DFT results

At the HSE level, H interstitial near the interfaces of ZrO₂ on SiO₂ on Si(001) (1.0 Å into the Si from interface 1, the upper (001) face of Si against SiO2, bonded to 2 Si at charge +1, bonded to 1 Zr at charge -1) (remark: one site in one model; shallow levels aren't counted; its depth differs with its charge) shows a stable charge with the Fermi level at the VBM of Si of 1 e and a stable charge with the Fermi level at the CBM of Si of -1 e. According to r²SCAN, H interstitial near the interfaces of Hf₀.₅Zr₀.₅O₂ on SiO₂ on Si(001) (SiO₂/Si(001) interface 1 (upper Si face), 1.6 Å into the a-SiO₂, bound to 1 Si in the +1 charge state and 1 Si in the -1 state) (remark: one site in one model; shallow levels aren't counted; probably a metastable form; its depth differs with its charge) has a stable charge with the Fermi level at the VBM of Si of 1 e and a stable charge with the Fermi level at the CBM of Si of -1 e.